Computed values

[hybrid DFT (HSE06)] HgZn2Ge3I12 (Pm): calculated bandgap energy = 1.63 eV
[DFT (r2SCAN)] Ba2Nb2O5N (I4/mmm): shear modulus G = 112 GPa, Young modulus = 281 GPa